DFT results

ZrCl₄ on GaN(0001) where there are three Cl to every four outermost Ga atoms, intact molecule, surface coverage 0.95 nm^-2 by r²SCAN+rVV10 (remark: the slab has an unscreened polarization field; a bond of the surface opens) → adsorbate net charge from Bader analysis 0.08 e, adsorption-induced vacuum level shift 0.78 eV
CH₃CH adsorbed on the (131) surface of C54-phase TiSi₂ with mixed Si/Ti termination (lattice parameters a < b < c) by rev-vdW-DF2 → q_ads (Bader) -1.15 e, change in work function due to adsorption of one adsorbate per 1.11 nm² -0.38 eV, highest harmonic wavenumber of the adsorbate 2997 cm^-1